DFT results

- Li3GeAs3Te7 (R3, #146): DFT-HSE06 calculated band gap 1.4 eV
- Al6(C3H8N6)F20·2H2O (P1, #1): DFT-HSE06 calculated band gap 5.8 eV
- Ac2Ti2O7 (Cmc2_1, #36): DFT-HSE06 calculated band gap 4.4 eV
- NaSbSe2 (Fd-3m, #227): DFT-r2SCAN calculated band gap 1.2 eV; vs expt.: NaSbSe2 (Fm-3m): band gap 1.3 eV (298 K, approximate)
- ScVO3 (Pnma): DFT-HSE06 calculated band gap 2.7 eV
- UWO6 (R-3, #148): r²SCANh calculated band gap 2.9 eV
- CuAgP4 (Pc, #7): DFT-r2SCAN calculated band gap 0.7 eV
- HgBe4Te4 (R3m, #160): DFT-HSE06 calculated band gap 1.4 eV
- Sm2LuSi6N11 (P4bm): DFT-r2SCAN (remark: 4f levels left out) calculated band gap 3.5 eV
- W2MoReC4 (Amm2, #38): DFT-PBEsol calculated band gap 0.0 eV
- MgZn2As2 (I4_1/acd, #142): DFT-HSE06 calculated band gap 1.4 eV
- Zr2ReCN (P4/nmm): DFT-r2SCAN calculated band gap 0.0 eV
- Cs3InSb2 (Pnma, #62): DFT-HSE06 calculated band gap 1.4 eV
- Rb3MgTiBr9 (P-31m, #162): DD-r²SCANH with spin-orbit coupling calculated band gap 4.0 eV
- ThVN3 (C2/c): DFT-HSE06 calculated band gap 2.8 eV
- chalcopyrite BeCN2: TASK calculated band gap 4.8 eV
- BeSiN2 (Pmc2_1, #26): an optimally tuned hybrid calculated band gap 7.2 eV
- Li3LuAt6 (C2/m): DD-r²SCANH with spin-orbit coupling calculated band gap 3.5 eV
- CrSiS3 (P-1): DFT-HSE06 calculated band gap 1.9 eV
- MgBeSiO4 (R3): DFT-HSE06 calculated band gap 6.9 eV
- BeAl2SnAs4 (I-42m, #121): DFT-HSE06 calculated band gap 1.6 eV
- chrisstanleyite (Ag2Pd3Se4): DFT-HSE06 calculated band gap 0.2 eV
- NdBO3 (Pnma, #62): DFT-r2SCAN (remark: 4f levels left out) calculated band gap 5.2 eV
- MgAl2O4 (Imma, #74): r²SCANh calculated band gap 6.6 eV